First-principles data

HSE06 run on potassium tetrafluorogallate (#119), (100) slab, 3.7 Å film (remark: doubtful: the result may owe much to the strain of another method's geometry) finished: calculated band gap = 6.67 eV
LDA run on zinc blende aluminum phosphide, neutral hydrogen interstitial (H(i)), 54-atom cell, P-rich (remark: doubtful: it includes the strain energy of another functional's geometry) finished: defect formation energy = 1.51 eV
PBE0 run on SnGe2SiO8 (#3), neutral oxygen monovacancy (VO) (site 3 of 4), 24-atom cell finished: calculated widest gap near the Fermi level = 3.599 eV, calculated gap between filled and empty levels = 3.599 eV
PBE run on M'-YTaO4 (P2/c), (010) surface, 10.8 Å film finished: ionization energy = 7.47 eV